First-principles data

BGa2Ru2Sr (space group P4/mmm) by r²SCAN → size of the Ru NMR quadrupolar coupling C_Q 82.0 MHz, highest zero-field quadrupole resonance frequency of the Ru nuclei 21.8 MHz, main component V_zz of the EFG tensor at Ga -0.32 ×10²¹ V/m², Ga-site field-gradient asymmetry parameter 0.00, size of the Ga NMR quadrupolar coupling C_Q 1.32 MHz, highest zero-field quadrupole resonance frequency of the Ga nuclei 0.662 MHz
BiCY2 (space group R-3m) by r²SCAN → ρλ along the worst axis 134 ×10⁻¹⁶ Ω m²
Al2FeMn (space group Cmmm) by r²SCAN → slope of ln(magnetic moment) vs. ln(volume) 0.92, K 119 GPa
AgGa5Te8 (space group P-42m) by r²SCAN+rVV10 → shortest Ga–Te distance 2.60 Å, shortest Ag–Te distance 2.75 Å
HfMnAs (space group P21/m) by r²SCAN → ρλ along the worst axis 39.5 ×10⁻¹⁶ Ω m², current spin polarisation P -10 %
ClCs2F (space group R-3m) by r²SCAN+rVV10 shifted to the HSE06 gap → n_∞ 1.58, electronic part of the relative permittivity (ε_el) 2.51, refractive index at a wavelength of 589 nm 1.60, birefringence in the long-wavelength limit 0.014, birefringence Δn at 589 nm 0.016, V_d 55
EuSnYb (space group P6_3/mmc) by r²SCAN → Fermi-level DOS projected onto Eu 5d orbitals (per eV per Eu atom) 0.13, Fermi-level DOS projected onto Eu 4f orbitals (per eV per Eu atom) 0.14, Fermi-level DOS projected onto Yb 5d orbitals (per eV per Yb atom) 0.074, Fermi-level DOS projected onto Yb 4f orbitals (per eV per Yb atom) 2.47, Fermi-level DOS projected onto Sn 5s orbitals (per eV per Sn atom) 0.004, Fermi-level DOS projected onto Sn 5p orbitals (per eV per Sn atom) 0.099
SbF3 (antimony trifluoride) (space group P2_12_12_1) by r²SCAN → hole effective mass along the b axis 1.3 m_e, m*_h,∥c 6.9 m_e, hole eff. mass (a direction) 7.0 m_e